Computed values

Cl-terminated Si(001)-(2×1) under −1.5% in-plane strain, reaction C (second layer) + Si (top layer) → C (top layer) + Si (second layer) (direct exchange between the top two layers; the two bonded atoms swap places directly, with no adatom or vacancy to help), 2.29 nm² cell by transition-state theory on RPBE//r²SCAN+rVV10 (remark: not checked against measurements) => log10(k/s⁻¹) at 400 °C -11.7, log10(k/s⁻¹) at 600 °C -5.9, log10(k/s⁻¹) at 800 °C -2.3, log10(k/s⁻¹) at 1000 °C 0.2
amorphous In-Ga-Zn-O (In:Ga:Zn = 1:3:2), O atom (neighbours Ga at 1.87 Å (which has 4 O), Ga at 1.89 Å (4 O), Zn at 2.10 Å (4 O); 2.52 Å from the defect) at an O vacancy holding one H (charge -1; as H on metal; the missing O was bonded to 2 Ga and 1 Zn; nearest metals Zn at 1.2 Å, Ga at 1.8 Å, Ga at 2.2 Å, Zn at 3.1 Å and Zn at 3.6 Å) by DFT (r2SCAN) (remark: not checked against measurements; a learned potential made the glass; metals trap two of the electrons, and in HSE06 such forms are almost never as stable as charge +1; includes a lasting rearrangement of the glass; without the cell's charged background, about 0.2 eV higher per unit of positive charge; with the core hole its sign may differ) => initial-state contribution to the O 1s binding energy shift from the average over O atoms in the defect-free film 0.16 eV, O 1s BE shift (initial state only, same atom, defective minus pristine) 0.96 eV
the gas-phase reaction Pt(MeCp)Me3 + SiH4 → Pt(MeCp)HMe2 + SiH3Me by ωB97M(2)//PBE0-D3(BJ) (remark: not checked against measurements; oxidative addition wasn't searched) => enthalpy of activation, ΔH‡, at T = 298 K for a single step, with separated reactants as the zero of enthalpy 181.9 kJ/mol
HfO2 in Pca21, interstitial H, net spin 1 μB at charge 0 and 0 μB at charge -1, in a metastable form at charge 0 by HISS (remark: one charge is never the lowest (negative U)) => total mass-weighted distortion ΔQ (0/-1) 4.52 amu^½ Å, largest atomic displacement between the 0 and -1 charge states 0.45 angstrom
amorphous Si3N4 with 4.3 NH2 and 4.3 NH per nm², reaction N-H* + Ru(EtCp)(dmpd) → N-Ru(dmpd)* + EtCpH (Ru(EtCp)(dmpd) = (2,4-dimethylpentadienyl)(ethylcyclopentadienyl)ruthenium) at a full inhibitor layer of acetylacetone (enol) (bound by Hacac + NH2* → C5H7O2* + NH3; 3.4 per nm²), less one molecule per cell,, 1.16 nm² cell by r²SCAN+rVV10 (remark: not checked against measurements; a spectator ligand has slipped on or left its metal; crowded by its periodic images; its edge-sharing tetrahedra may be unusually reactive; one patch of a glass that a learned potential made; the slab has a lower form) => surface reaction barrier starting from the adsorbed state 3.56 eV
wurtzite GaN with Zn on 12.5% of the cation sites and compensating vacancies on 4.17% of the N sites, stress-free, one quasi-random Ga42Zn6N46 cell by r²SCAN+rVV10 (remark: not checked against measurements) => ε_11^S (static, ⊥ c) 9.75, static dielectric constant along c at fixed strain 10.72
amorphous In-Ga-Zn-O (In:Ga:Zn = 4:2:3), O atom (neighbours In at 2.06 Å (which has 5 O), Zn at 2.07 Å (4 O), In at 2.13 Å (5 O), In at 2.30 Å (6 O); 2.76 Å from the defect) at interstitial H (charge -1; as H on metal; nearest metals Zn at 1.7 Å, Zn at 1.8 Å, In at 2.4 Å, In at 3.2 Å and Ga at 3.2 Å) by DFT (r2SCAN) (remark: not checked against measurements; a learned potential made the glass; usually not the lowest form at this charge; includes a lasting rearrangement of the glass; without the cell's charged background, about 0.2 eV higher per unit of positive charge; with the core hole its sign may differ) => initial-state contribution to the O 1s binding energy shift from the average over O atoms in the defect-free film -0.17 eV, O 1s BE shift (initial state only, same atom, defective minus pristine) -0.75 eV
[11̄0](338) symmetric tilt grain boundary in C11b-type MoSi₂ by RPBE (remark: not checked against measurements) => specific grain boundary energy 2.106 J m-2
atomic Cl adsorbed on Si/Ti-terminated Ti5Si3(0001) by RPBE//rev-vdW-DF2 (remark: the same calculation in rev-vdW-DF2 missed its lab check; its magnetic state may differ from rev-vdW-DF2's; the program warned about an electronic state) => ΔE_ads (negative for stable adsorption) -4.45 eV, formation energy ΔE_f with respect to gaseous HCl and H₂ -2.25 eV
interstitial H near the interface of amorphous HfO2 on monolayer MoS2, 5.4 Å into the amorphous HfO2 from interface 2, bonded to 1 O at charge +1, bonded to 3 Hf at charge -1 by HSE06+D3(BJ) (remark: one site in one model) => net magnetic moment (spin only) in charge state +1 0.00 Bohr magnetons, H–O bond length, the shortest bond of the H atom, in charge state +1 0.995 angstrom, intrinsic atomic orbital charge, H atom, q = +1 0.37 e
the intermediate in the aqueous cleavage of the Si-O bond of Si(CH(CH3)2)(OH)2-OSiH3 (a cluster model of a low-k film or a silane's monolayer) by HF2⁻, 3 further explicit waters, etchant at 1 mol/L, associative path; at this point: adduct by ωB97M-V/SMD//B3LYP-D4 => Si-O WBO (bond to leaving group) 0.57, IAO atomic charge at the Si centre 1.78 e, IAO atomic charge on the departing O atom -1.04 e, Wiberg index of the Si–F bond just formed 0.40
low-density amorphous structure of InGaZnO₄ at 4.75 grams per cubic centimetre, 9 O atoms (those within 4 Å of the defect) at an O vacancy holding one H (charge +1; as H on metal; the missing O was bonded to 1 In, 1 Ga and 1 Zn; nearest metals In at 2.0 Å, Zn at 2.0 Å, Ga at 3.4 Å, In at 3.6 Å and Zn at 4.1 Å) by DFT (r2SCAN) (remark: not checked against measurements; a learned potential made the glass; without the cell's charged background, about 0.2 eV higher per unit of positive charge) => mean O 1s binding energy shift in the initial-state approximation, relative to the same atoms without the defect 0.08 eV
amorphous In-Ga-Zn-O (In:Ga:Zn = 2:2:1), O atom (bonded to 4 In; to 4 In and 1 Ga without the defect; 2.98 Å from the defect) at interstitial H (charge -1; as a hydroxyl; nearest metals Zn at 2.6 Å, In at 2.7 Å, In at 2.8 Å, In at 3.0 Å and Ga at 3.2 Å) by HSE06 on r²SCAN geometries (remark: such values missed their lab check; a learned potential made the glass; metals trap two of the electrons, and in HSE06 such forms are almost never as stable as charge +1; includes a lasting rearrangement of the glass) => ¹⁷O QCC (C_Q) 5.24 MHz
gas-phase reaction PMe2(OMe) → PMe2 + OMe by a collision-limit estimate on ωB97M-V//PBE0-D3(BJ) (remark: not checked against measurements) => upper-bound log10 k(p→∞) at 200 °C, with k in s⁻¹ -20.2, upper-bound log10 k(p→∞) at 300 °C, with k in s⁻¹ -13.5, upper-bound log10 k(p→∞) at 400 °C, with k in s⁻¹ -8.7
gas-phase dissociative electron attachment e⁻ + AlMe2(SH) → AlMe2⁻ + SH by PBE0-D3(BJ)//ωB97X-D3(BJ) (remark: not checked against measurements) => thermodynamic threshold energy at 0 K 3.32 eV
amorphous SiO2 with 4.1 OH per nm², reaction O-[C3H9Si]* + Ru(EtCp)2 → O-Ru(EtCp)* + [C3H9Si]EtCp (Ru(EtCp)2 = bis(ethylcyclopentadienyl)ruthenium) at a full inhibitor layer of hexamethyldisilazane (bound by SiMe3(NHSiMe3) + H* → SiC3H9* + SiC3H11N; 2.8 per nm²), less one molecule per cell,, 1.45 nm² cell, gas at 10 Pa by transition-state theory on ωB97M-V//r²SCAN+rVV10 (remark: not checked against measurements; a higher saddle may lie on the way; from a constrained structure, not a true saddle; one patch of a glass that a learned potential made; the slab has a lower form; with estimated vibrations) => log k (base 10, k in s⁻¹) for the surface reaction from the adsorbed state at 250 °C -26.0
regular Al-O bond near the interface of Al2O3 on Al0.25Ga0.75N(0001), 1.6 Å into the amorphous Al2O3 from interface 1, the Ga face, (0001), of Al0.25Ga0.75N against Al2O3, total charge 0, reaction: among the atoms of Al-O + H2O, a step that breaks Ga-O, O-Al, O-Al, Al-O and O-H and forms Ga-O, Al-O, O-H, O-Al, Al-O, Al-O and Al-O by HSE06 + transition-state theory with a kT/h prefactor (remark: one path at one site in one model; a more direct path may be much lower; not checked against measurements) => log₁₀ of the forward reaction rate (s⁻¹) including zero-point energy at 125 °C 5.6, log₁₀ of the forward reaction rate (s⁻¹) including zero-point energy at 400 °C 8.8, log10 k_r (s⁻¹, ZPE-corrected, T = 125 °C) -2.5, log10 k_r (s⁻¹, ZPE-corrected, T = 400 °C) 4.0
gas-phase reaction HN(CH3)2 + Si(O)(OSiH3)2 → Si(OH)(OSiH3)2(N(CH3)2), second reactant: a molecular model of a silanone, which is an Si=O; surface modeled: silica by PW6B95-D3(BJ)//ωB97X-D3(BJ) (remark: not checked against measurements) => enthalpy change from reactants to products at 298 K -253.4 kJ/mol
C in Fd-3m, interstitial C next to interstitial C, charge +1, spin 1/2, about C2h symmetry, nucleus: C with 4 C at 1.51 to 1.55 Å, 2.13 Å from the atom with the most spin, mean of 4 alike by hybrid DFT (HSE06) => smallest-magnitude principal component of the carbon-13 HFC tensor 27.3 MHz, middle principal component of the carbon-13 HFC tensor (ordered by magnitude) 28.4 MHz, ¹³C hyperfine tensor eigenvalue with the largest absolute value 40.2 MHz, core spin-polarisation contribution to the ¹³C Fermi contact term -3.39 MHz
transfer of the cyclic ligand from Ru(cyclo[CH₂CHCHCHCHCH])* to the Al-terminated RuAl(100) surface, leaving a bare Ru adatom by harmonic transition-state theory on r²SCAN+rVV10//rev-vdW-DF2 (remark: the same calculation in rev-vdW-DF2 missed its lab check on barriers; DFT didn't follow the whole path) => log10 k_fwd (s⁻¹) at 200 °C -15.3, log10 k_fwd (s⁻¹) at 300 °C -10.7, log10 k_fwd (s⁻¹) at 400 °C -7.4, common logarithm of the rate constant of the back reaction in s⁻¹ per site, at 300 °C and unit coverages 0.5
gas-phase reaction MoOF4 + SiCl(OSiH3)3 → Mo(OSi(OSiH3)3)ClF4, second reactant: a molecular model of a chloride; surface modeled: silica by ωB97M-V//ωB97X-D3(BJ) (remark: not checked against measurements) => enthalpy change from reactants to products at 298 K 17.3 kJ/mol, ΔG of reaction at 100 °C and 1 bar 91.1 kJ/mol, ΔG of reaction at 200 °C and 1 bar 111.0 kJ/mol, ΔG of reaction at 300 °C and 1 bar 130.6 kJ/mol, ΔG of reaction at 400 °C and 1 bar 150.0 kJ/mol
titanium silicide (TiSi) in No. 62, (110) slab, outer planes as cut: Ti/Si/Si/Ti at depths of 0.0/0.4/0.7/1.1 Å, axes: 6.5 × 3.6 × 5.0 Å by rev-vdW-DF2 (remark: not checked against measurements) => surface formation energy 2.05 J m-2
germanium-doped Hf₀.₅Zr₀.₅O₂, antipolar orthorhombic phase (Pbca), dopant concentration 9.38% of cation sites, stress-free, one quasi-random Zr15Hf14Ge3O64 cell by DFT (PBEsol) (remark: not checked against measurements) => energy referenced to the polar Pca21 structure 32.9 meV per formula unit
pseudomorphic tungsten on magnesium (0001), 1 monolayer by r²SCAN+rVV10 => work function (WF) 5.13 eV, shortest interfacial bond length to substrate Mg 2.87 angstrom, magnitude of the Hirshfeld spin population N↑ − N↓ per atom in the top layer 0.64 Bohr magnetons, ε_d − E_F (top layer) 0.17 eV
zinc-blende SiGe in F-43m, B on Si's site next to a vacancy of Ge, an ordered alloy, net spin 1 μB at charge 0 and 0 μB at charge -1 by HISS (remark: the same atoms are lower as another defect; the spin is unsure) => total mass-weighted distortion ΔQ (0/-1) 5.43 amu^½ Å, largest atomic displacement between the 0 and -1 charge states 0.50 angstrom
electron-attachment-induced cleavage of vapor-phase ZnCl₂(NH₃) into neutral ZnCl(NH₃) and the atomic chlorine anion by CCSD(T)//ωB97X-D3(BJ) (remark: not checked against measurements) => thermodynamic threshold energy at 0 K 1.19 eV
amorphous In-Ga oxide (In:Ga = 1:1), O atom (bonded to 3 Ga; 2.16 Å from the defect) at interstitial H (charge +1; as a hydroxyl; nearest metals In at 2.7 Å, In at 2.7 Å, In at 2.9 Å, Ga at 2.9 Å and In at 3.0 Å) by HSE06 on r²SCAN geometries (remark: such values missed their lab check; a learned potential made the glass) => ¹⁷O QCC (C_Q) 4.32 MHz
Co(0001) (clean) vs. a-SiO₂ (4.1 OH nm⁻²), initial uptake of MoCl5 after the inhibitor aniline (100 Pa; a layer with a one-molecule gap in each cell wherever it stays), precursor at 10 Pa by transition-state theory on r²SCAN+rVV10 (no better than guessing on published processes) (remark: this method missed its lab check on sticking probabilities; first steps on ideal surfaces, not a film's selectivity; one patch of a glass that a learned potential made; the slab has a lower form; this approach missed its lab check on selectivity; uptake on Co(0001) may be too high; uptake on SiO2 may be too low) => log10[uptake rate on Co(0001) / uptake rate on SiO₂] at 250 °C 1.0, log10[uptake rate on Co(0001) / uptake rate on SiO₂] at 400 °C 1.8, log10[uptake rate on Co(0001) / uptake rate on SiO₂] at 550 °C 2.2
bare molybdenum(110), reaction benzaldehyde → C7H5O* + H* (by C-H scission), 1.12 nm² cell by rev-vdW-DF2//r²SCAN+rVV10 (remark: r2SCAN+rVV10 missed its lab check on barriers) => surface reaction barrier starting from the adsorbed state 0.66 eV, apparent activation energy relative to the separated reactants -3.55 eV
amorphous In-Ga-Zn oxide (In:Ga:Zn = 1:4:1), metal atom (of those within 4 Å) whose 1s level changes most at an O vacancy (charge +2) by HSE06 ΔSCF on r²SCAN geometries (remark: not checked against measurements; a learned potential made the glass; without the cell's charged background, about 0.2 eV higher per unit of positive charge; some sites include a lasting rearrangement of the glass) => Ga 2p BE shift vs. the defect-free film's Ga mean (average of 6 Ga sites) 0.60 eV, lowest shift in Ga 2p core-electron binding energy (ΔCEBE) among 6 gallium sites, measured from the gallium mean in the defect-free film 0.10 eV, Ga 2p core-level binding energy shift relative to the Ga average in the defect-free film (maximum over 6 sites where the atom is Ga) 0.96 eV
In₂O₃ in the amorphous state, O atom (of those within 4 Å) whose 1s level changes most at an O vacancy (charge 0) by r²SCAN ΔSCF (remark: not checked against measurements; a learned potential made the glass; most sites may ionize in a larger cell; some sites aren't minima in HSE06; some sites include a lasting rearrangement of the glass) => O 1s ⟨ΔE_b⟩ over 12 sites (zero at the mean O binding energy of the film without defects) 0.08 eV, lowest of 12 site-resolved oxygen 1s binding-energy shifts, with the oxygen mean in the defect-free film taken as zero -0.34 eV, highest of 12 site-resolved oxygen 1s binding-energy shifts, with the oxygen mean in the defect-free film taken as zero 0.46 eV, O 1s ΔBE spread (1σ over 12 sites) 0.28 eV, O 1s XPS binding-energy shift from the element's average in the defect-free film (mean over the 5 sites 3-fold coordinated by In) -0.01 eV, O 1s XPS binding-energy shift from the element's average in the defect-free film (mean over the 7 sites 4-fold coordinated by In) 0.14 eV
amorphous In-Ga-Zn oxide (In:Ga:Zn = 2:1:1), O atom (bonded to 4 In; 2.70 Å from the defect) at an O vacancy (charge +2; the missing O was bonded to 3 In and 1 Zn; nearest metals Zn at 2.1 Å, In at 2.2 Å, In at 2.8 Å, In at 2.9 Å and Ga at 3.1 Å) by HSE06 on r²SCAN geometries (remark: such values missed their lab check; a learned potential made the glass; includes a lasting rearrangement of the glass) => ¹⁷O QCC (C_Q) 3.43 MHz